Simulation summary

When Mg-site Cu (Cu_Mg) in B9MgN (space group R-3m, #166) is calculated with the study of a defect (r²SCAN, along one configuration coordinate), the width of the defect's emission band at half its height, at 300 K is 0.35 eV and the defect's Huang-Rhys factor is 5.4. When As-site Zr (Zr_As) in As16S17 (space group P1, #1) is calculated with the study of a defect (r²SCAN+rVV10, along one configuration coordinate), the width of the defect's emission band at half its height, at 300 K is 0.35 eV and the defect's Huang-Rhys factor is 26.8. When Zn-site Cu (Cu_Zn) in CaOSZn (space group P63mc, #186) is calculated with the study of a defect (r²SCAN, along one configuration coordinate), the width of the defect's emission band at half its height, at 300 K is 0.44 eV and the defect's Huang-Rhys factor is 11.3. When Ge on As's site in Mg2Si2As3P (space group C2) is calculated with the study of a defect (r²SCAN, along one configuration coordinate), the width of the defect's emission band at half its height, at 300 K is 0.26 eV and the defect's Huang-Rhys factor is 6.2. We ran the study of a defect (r²SCAN, along one configuration coordinate) on S-site C (C_S) in Ag2CdS3SiTe (space group Cm, #8) and found that its width of the defect's emission band at half its height, at 300 K is 0.26 eV and its defect's Huang-Rhys factor is 3.4. We ran the study of a defect (r²SCAN, along one configuration coordinate) on Al-site Cu (Cu_Al) in Al3As4In (space group P-43m, #215) and found that its width of the defect's emission band at half its height, at 300 K is 0.22 eV and its defect's Huang-Rhys factor is 5.8. We ran the study of a defect (r²SCAN, along one configuration coordinate) on Ge-site Fe (Fe_Ge) in GeHfO4 (space group I41/a, #88) and found that its width of the defect's emission band at half its height, at 300 K is 0.73 eV and its defect's Huang-Rhys factor is 13.9. We ran the study of a defect (r²SCAN+rVV10, along one configuration coordinate) on Hg-site Cu (Cu_Hg) in cinnabar (HgS) and found that its width of the defect's emission band at half its height, at 300 K is 0.31 eV and its defect's Huang-Rhys factor is 18.0. When Zn-site Cu (Cu_Zn) in SeTe4Zn5 (space group P3m1, #156) is calculated with the study of a defect (r²SCAN+rVV10, along one configuration coordinate), the width of the defect's emission band at half its height, at 300 K is 0.25 eV and the defect's Huang-Rhys factor is 9.2. We ran the study of a defect (r²SCAN+rVV10, along one configuration coordinate) on In-site Zn (Zn_In) in In2Se5 (space group C2/m, #12) and found that its width of the defect's emission band at half its height, at 300 K is 0.27 eV and its defect's Huang-Rhys factor is 9.5. When Ge-site Co (Co_Ge) in GaGeO3 (space group P-31m, #162) is calculated with the study of a defect (r²SCAN, along one configuration coordinate), the width of the defect's emission band at half its height, at 300 K is 0.62 eV and the defect's Huang-Rhys factor is 10.4. We ran the study of a defect (r²SCAN+rVV10, along one configuration coordinate) on a substitutional Mo atom (Mo_C) in rhombohedral C60 polymer (C) and found that its width of the defect's emission band at half its height, at 300 K is 0.13 eV. When Al-site Rh (Rh_Al) in α-Al2O3 (space group R-3c, #167) is calculated with the study of a defect (r²SCAN, along one configuration coordinate), the width of the defect's emission band at half its height, at 300 K is 0.84 eV and the defect's Huang-Rhys factor is 19.4. We ran the study of a defect (r²SCAN, along one configuration coordinate) on Mg-site Li (Li_Mg) in forsterite (Mg2O4Si) and found that its width of the defect's emission band at half its height, at 300 K is 0.82 eV and its defect's Huang-Rhys factor is 17.5. We ran the study of a defect (r²SCAN+rVV10, along one configuration coordinate) on Se-site Ge (Ge_Se) in Cd2HgSe3 (space group Cc, #9) and found that its width of the defect's emission band at half its height, at 300 K is 0.25 eV and its defect's Huang-Rhys factor is 16.6. When Tl on Cd's site in Cd7ZnTe8 (space group F-43m) is calculated with the study of a defect (r²SCAN+rVV10, along one configuration coordinate), the width of the defect's emission band at half its height, at 300 K is 0.28 eV and the defect's Huang-Rhys factor is 19.2. When Ga-site vanadium in Ga2Te3 (space group Cc, #9) is calculated with the study of a defect (r²SCAN+rVV10, along one configuration coordinate), the width of the defect's emission band at half its height, at 300 K is 0.24 eV and the defect's Huang-Rhys factor is 14.1. When Pt on Hf's site in Hf2(CN2)N2 (space group P-3m1) is calculated with the study of a defect (r²SCAN, along one configuration coordinate), the width of the defect's emission band at half its height, at 300 K is 0.65 eV and the defect's Huang-Rhys factor is 119.0. We ran the study of a defect (r²SCAN, along one configuration coordinate) on Bi-site In (In_Bi) in Bi4O4Se3 (space group Amm2, #38) and found that its width of the defect's emission band at half its height, at 300 K is 0.46 eV and its defect's Huang-Rhys factor is 20.7. We ran the study of a defect (r²SCAN, along one configuration coordinate) on Fe on Al's site in Y4Al2O9 (space group P21/c) and found that its width of the defect's emission band at half its height, at 300 K is 0.71 eV and its defect's Huang-Rhys factor is 19.3. When Al-site Pd (Pd_Al) in Al2CS (space group I-42d, #122) is calculated with the study of a defect (r²SCAN, along one configuration coordinate), the width of the defect's emission band at half its height, at 300 K is 0.52 eV and the defect's Huang-Rhys factor is 5.0. We ran the study of a defect (r²SCAN, along one configuration coordinate) on Bi-site Ti (Ti_Bi) in Bi14O24W (space group P1, #1) and found that its width of the defect's emission band at half its height, at 300 K is 0.62 eV and its defect's Huang-Rhys factor is 14.5. When Sc on Pa's site in Li3PaS4 (space group P2/c) is calculated with the study of a defect (r²SCAN, along one configuration coordinate), the width of the defect's emission band at half its height, at 300 K is 0.47 eV and the defect's Huang-Rhys factor is 19.8. When N-site Sn (Sn_N) in Al3N4Sc (space group Cm, #8) is calculated with the study of a defect (r²SCAN, along one configuration coordinate), the width of the defect's emission band at half its height, at 300 K is 0.49 eV and the defect's Huang-Rhys factor is 7.1.